First-principles data

| Crystal | Space group | Case | Theory | Result |
|---|---|---|---|---|
| Nb3W3Zn4 | Amm2 | -2.4% biaxial strain in the (010) plane | GGA-PBE | DOS near E_F (about ±0.2 eV) 0.409 states/eV per atom; strain energy 21.91 meV atom⁻¹; average in-plane normal stress (+ tensile, − compressive) -9.283 GPa |
| RbLaV2O7 | P4/mmm | - | PBE+U | a 3.748 Å; c 10.86 Å |
| TiYAl2O6 | P4/mmm, #123 | - | r²SCAN | DOS near E_F (about ±0.2 eV) 0.131 states/eV per atom; electron spin polarization in an energy window around E_F 100 %; maximum local spin moment 1.042 Bohr magnetons |
| Pb2YTaS6 | C2/m, #12 | - | GGA-PBE | mean atomic volume 24.7 Å^3/atom |